Within DFT-r2SCAN, a substitutional calcium impurity at the platinum site (site 3 of 3) in tetragonal Pt₃Al in P4/mbm, no. 127 (1 in 24) (remark: doubtful: the cells may differ in a second way, such as a distortion that only some of them made, so their differences needn't come from the stated change) is found to have a mean dopant-site bond length (CN = 12) of 2.879 Å.